First-principles data

We ran harmonic transition-state theory on optB88-vdW//rev-vdW-DF2 on the reaction HCHO* → HCO* + H* on Ru(0001) precovered with 3.1 Me-amd per nm² (1.59 nm² cell, Me-amd: N,N'-dimethylacetamidinate) (remark: the same calculation in rev-vdW-DF2 missed its lab check on clean surfaces' barriers; an adsorbed state may be short-lived) and found that its log10 k_b (s⁻¹ per site, unit coverages) at 300 °C is 9.1.